{"compound": "Sc2N", "space_group": "R-3m", "method": "HSE06", "atomic volume [Å³/atom]": 16}
{"compound": "AlZr2Sc", "space_group": "P4/mmm, tetragonal", "method": "PBEsol", "lowest Γ-point phonon frequency excluding acoustic modes (imaginary reported as negative) [cm^-1]": 167.4, "phonon-limited in-plane resistivity ρab at 300 K [micro-ohm cm]": 51.44, "c-axis resistivity due to electron-phonon scattering at 300 K [micro-ohm cm]": 35.44, "electron-phonon coupling parameter": 0.460, "electronic MFP λe (T = 300 K) [nm]": 4.152}
{"compound": "YSi2", "space_group": "I4/mmm, tetragonal", "method": "PBEsol", "lowest Γ-point phonon frequency excluding acoustic modes (imaginary reported as negative) [cm^-1]": 178.7}
{"compound": "BAl4As4Sb", "space_group": "Imm2, orthorhombic", "method": "HSE06", "calculated min. direct gap [eV]": 1.107}
{"compound": "ordered TiS1.25Te0.75", "space_group": "P3m1, trigonal", "system": "+1.2% uniaxial strain along [11-20]", "method": "HSE06+D3(BJ)", "calculated band gap [eV]": 0.0}
{"compound": "L10 PdNi", "method": "HSE06", "atomic volume [Å³/atom]": 14}
{"compound": "FrK4Br5", "space_group": "Immm", "method": "r2SCAN", "remark": "without LO-TO splitting", "top zone-centre optical mode [cm^-1]": 140}
{"compound": "ordered Mo0.75W0.25O2", "space_group": "Pm-3m, cubic", "method": "optB88-vdW", "remark": "doubtful: a missing or small moment may come from starting with too little spin, or none", "enthalpy of formation [eV per atom]": -1.9}
{"compound": "CuIn2", "space_group": "P4/mmm", "method": "r²SCAN+rVV10", "atomic volume [Å³/atom]": 21}
{"compound": "OsTl2", "space_group": "I4/mmm", "method": "PBEsol", "atomic volume [Å³/atom]": 21}
{"compound": "ordered Ga0.5Al0.5N", "space_group": "Pmc21, orthorhombic", "system": "-3% biaxial strain in the (001) plane", "method": "HSE06", "calculated band gap [eV]": 4.6}
{"compound": "ordered MgSiPSb0.5As0.5", "space_group": "P1, triclinic", "method": "rMS-RPBEl", "enthalpy of formation [eV per atom]": -0.3}
{"compound": "litharge (PbO)", "measured": "a = 3.98, c = 5.02 Å (tetragonal), density 9.334 g/cm³ (litharge, 300 K, X-ray cell volume)", "method": "r²SCAN+rVV10", "length of lattice vector a [Å]": 3.978, "cell length c [Å]": 5.012, "density ρ [g cm⁻³]": 9.345, "mean distance to the closest neighbouring atom [Å]": 2.315, "shortest O nearest-neighbour distance [Å]": 2.315, "maximum first-shell bond length around oxygen [Å]": 2.315}
{"compound": "PbScAgO4", "space_group": "I-4, tetragonal", "method": "SevenNet-l3i5 (machine-learned potential)", "enthalpy of formation [eV per atom]": -1.4}
{"compound": "BiZn3Ca3As2H3", "space_group": "R3, rhombohedral", "method": "HSE06", "calculated min. direct gap [eV]": 2.139}
{"compound": "ordered Sc0.25In0.25Al0.5N", "space_group": "P-4m2, tetragonal", "system": "at 2.5 GPa", "method": "LDA", "calculated min. direct gap [eV]": 2.160}